DFT results

When the point defect C_Sn (site 5 of 5) in ordered Sn0.625Si0.375 in Cm, no. 8 (5% C doping) is calculated with HSE06, the theoretical E_LUMO − E_HOMO is 0.000 eV.
We ran AM05 on the point defect V_Ge (q = 0) (site 15 of 15) in ordered Ge0.9375Si0.0625 in Pm, no. 6 (cell size N_atoms = 32) and found that its theoretical E_LUMO − E_HOMO is 0.000 eV.
We ran HSE06 on the point defect V_Se (q = 0) (7-fold site) in K6MnSe4 in P6_3mc, no. 186 (cell size N_atoms = 44) (remark: doubtful: the step to a band edge, which was taken from another method's bands, may not hold here) and found that its theoretical E_LUMO − E_HOMO is 0.257 eV.
We ran PW91 on MoWO6 in P4mm and found that its theoretical E_LUMO − E_HOMO is 0.180 eV.
We ran PBE+D3(BJ) on the point defect As_S in Mo2SSe2Te in P3m1, no. 156 (1/4 substitution) and found that its theoretical E_LUMO − E_HOMO is 0.000 eV.
We ran r2SCAN on NiO in P4_2/mmc, no. 131 and found that its theoretical E_LUMO − E_HOMO is 0.000 eV.
We ran r2SCAN+D4 on the point defect Zn_Ga (site 3 of 3) in AlGa3N3P in Cm, no. 8 (8.33% Zn doping) and found that its theoretical E_LUMO − E_HOMO is 0.000 eV.
When the point defect C_P in BP in P6_3/mmc, no. 194 (1/18 substitution) is calculated with LDA, the theoretical E_LUMO − E_HOMO is 0.000 eV.